Computed values

crystal; space group; case; theory; remark; change in defect formation energy at -1.5% volumetric strain under hydrostatic deformation, charge state +2, Fermi level at the VBM [meV]; change in defect formation energy at +1.5% volumetric strain under hydrostatic deformation, charge state +2, Fermi level at the VBM [meV]; ΔE_form (-2% biaxial strain, (001) plane, q = +2, EF at VBM) [meV]; ΔE_form (+2% biaxial strain, (001) plane, q = +2, EF at VBM) [meV]; formation energy relative to the unstrained crystal at -1% strain under [100] uniaxial stress, charge +2, Fermi energy at the valence band edge [meV]; formation energy relative to the unstrained crystal at +1% strain under [100] uniaxial stress, charge +2, Fermi energy at the valence band edge [meV]
monoclinic InGaZnO₄ (IGZO); P2/m; vacant O site (Va_O), cation-ordered structure, lowest-energy configuration for each charge state; HSE06; not checked against measurements; 134; -164; -294; 173; -7; 4